[DFT (r2SCAN)] tetragonal SrS₂ [No. 127]: average volume per atom = 24 Å³ per atom
[r2SCAN+rVV10] orthorhombic SrSnSe₂ [No. 31]: theoretical density = 5.18 g/cc, cohesive energy E_c = 4.08 eV per atom
[DD-r2SCANH] monoclinic Li₂MgTiO₄ [No. 5]: DD-r2SCANH minimum direct gap minus fundamental gap = 0.13 eV
[r2SCANh] orthorhombic In₄As₂Se₃ [No. 44]: net magnetic moment μ = 0.0 μB/atom
[DFT (PBEsol)] trigonal SnSbTe [No. 164], wavelength: 300, thickness: 10: minimum plasma energy over polarizations = 1.37 eV, ratio of the two largest principal plasma energies (smaller/larger) = 1, reflectivity R(λ = 300 nm) = 59 %, −ε′/ε″ (300 nm) = 0.93, lightness in CIE L*a*b* colour space = 88, redness (a*) = -2
[rev-vdW-DF2] orthorhombic Sr₂OsN₃ [No. 71]: net magnetic moment μ = 0.0 μB/atom
[hybrid DFT (HSE06)] tetragonal RbLaMo₂O₈ [No. 126]: calculated E_g^dir = 5.31 eV
[hybrid DFT (HSE06)] rhombohedral Ba₂B₃S₆Br [No. 155]: low-frequency dielectric constant = 6
[r2SCAN+rVV10] rhombohedral CaPb₃Br₈ [No. 166]: E_f = -1.3 eV per atom
[DFT (r2SCAN)] orthorhombic SrHg₂ [No. 74]: net magnetic moment μ = 0.0 μB/atom
[DFT (r2SCAN)] tetragonal Li₃MgAu₂In₂ [No. 115]: minimum plasma energy over polarizations = 7.01 eV, flat-surface solar absorptance = 25 %, −ε′/ε″ (633 nm) = 3.60, reflectivity R(λ = 633 nm) = 86 %, T_vis (daylight, 10 nm thick film) = 72 %, reflectance difference between polarizations at 633 nm = 1 points
[DFT (r2SCAN)] CsCl3 [R-3m]: net magnetic moment μ = 0.0 μB/atom